Calculated properties

| compound | system | theory | remark | result |
|---|---|---|---|---|
| amorphous Ga-Zn-O with Ga:Zn = 5:1 | O vacancy (charge +1; the missing O was bonded to 3 Ga; nearest metals Ga at 1.7 Å, Ga at 1.7 Å, Ga at 1.9 Å, Ga at 3.2 Å and Zn at 3.3 Å) | HSE06 on r2SCAN geometries | not checked against measurements; a learned potential made the glass; this form is never the stable one in HSE06 | second-moment width √M2 of the full In, Ga and H ESR hyperfine envelope 73.8 mT; standard deviation of the full EPR spectrum due to In, Ga and H hyperfine splittings excluding the largest-contributing nucleus 24.9 mT; unpaired-spin participation ratio relative to the cell size (about 170 atoms) 0.040 |
| amorphous In-Ga-Zn oxide (In:Ga:Zn = 1:4:1) | O vacancy (charge +1; the missing O was bonded to 1 In and 1 Ga; nearest metals Ga at 1.9 Å, In at 1.9 Å, Ga at 2.7 Å, Zn at 3.0 Å and Ga at 3.6 Å) | LAK on r2SCAN geometries | not checked against measurements; a learned potential made the glass; this form is never the stable one in HSE06 | second-moment width √M2 of the full In, Ga and H ESR hyperfine envelope 169.9 mT; standard deviation of the full EPR spectrum due to In, Ga and H hyperfine splittings excluding the largest-contributing nucleus 52.3 mT; unpaired-spin participation ratio relative to the cell size (about 170 atoms) 0.047 |
| amorphous InGaZnO₄ generated with a cooling rate of 3 K/ps | interstitial H (charge 0; as H on metal; nearest metals Zn at 1.8 Å, Zn at 1.9 Å, Ga at 2.5 Å, Zn at 2.8 Å and Ga at 3.2 Å) | r2SCAN | not checked against measurements; a learned potential made the glass; the structure isn't a minimum in HSE06; this form is never the stable one in HSE06 | second-moment width √M2 of the full In, Ga and H ESR hyperfine envelope 15.7 mT; standard deviation of the full EPR spectrum due to In, Ga and H hyperfine splittings excluding the largest-contributing nucleus 7.2 mT; unpaired-spin participation ratio relative to the cell size (about 170 atoms) 0.041 |
| amorphous Ga-Zn-O with Ga:Zn = 1:1 | O vacancy holding one H (charge 0; as H on metal; the missing O was bonded to 2 Ga and 1 Zn; nearest metals Zn at 1.8 Å, Ga at 1.9 Å, Ga at 2.1 Å, Zn at 3.4 Å and Ga at 3.5 Å) | HSE06 on r2SCAN geometries | not checked against measurements; a learned potential made the glass; this form is never the stable one in HSE06 | second-moment width √M2 of the full In, Ga and H ESR hyperfine envelope 107.4 mT; standard deviation of the full EPR spectrum due to In, Ga and H hyperfine splittings excluding the largest-contributing nucleus 16.8 mT; unpaired-spin participation ratio relative to the cell size (about 160 atoms) 0.031 |